Simulation summary

Formula  Space group  Case  Method  Result
Mn1 Se2 Zn1  P-3m1  -  GGA-PBEsol  formation energy -0.31 eV per atom
L21 LuAu2In(110) surface  -  film thickness 4.9 Å  GGA-PBEsol  density of states within about 0.2 eV of the Fermi level 0.587 states/eV per atom